Computed values

Formula	Case	Method	Remark	Result
2×1-reconstructed Si(001) with unrebonded SB steps, otherwise H-terminated	reaction SiH4(g) → SiH3* + H* (dissociative adsorption) at two neighbouring atoms of a step's edge (bare Si and bare Si), in-plane supercell area 4.73 nm²	transition-state theory on r²SCAN+rVV10	this method missed its lab check on barriers; a spin crossing wasn't calculated	log10 of the number of barrier crossings per second per free site from the gas at 1 Torr, 400 °C 2.6; log10 of the number of barrier crossings per second per free site from the gas at 1 Torr, 600 °C 2.6; log10 of the number of barrier crossings per second per free site from the gas at 1 Torr, 800 °C 2.7; log10 of the number of barrier crossings per second per free site from the gas at 1 Torr, 1000 °C 2.8; log10 of the rate constant in s⁻¹ from the adsorbed state at 400 °C 9.8
α-cristobalite SiO2(101) with 4.9 single silanols per nm²	etch step (*O)3ZrF + H2O(g) → (*O)2ZrF(OH)···*OH (H2O adding across the Zr-O back bond; Zr in place of the reacting Si atom), 1.63 nm² cell	transition-state theory on RPBE//r²SCAN+rVV10	r2SCAN+rVV10 missed its lab check on barriers	decadic logarithm of the barrier-crossing frequency per vacant site in s⁻¹ from the gas at 1 Torr and 250 °C -0.8; decadic logarithm of the barrier-crossing frequency per vacant site in s⁻¹ from the gas at 1 Torr and 600 °C 0.5; log10 of the rate constant in s⁻¹ for reaction from the adsorbed state at 25 °C 1.3; log10 of the rate constant in s⁻¹ for reaction from the adsorbed state at 250 °C 6.3; log10 of the rate constant in s⁻¹ for reaction from the adsorbed state at 600 °C 9.0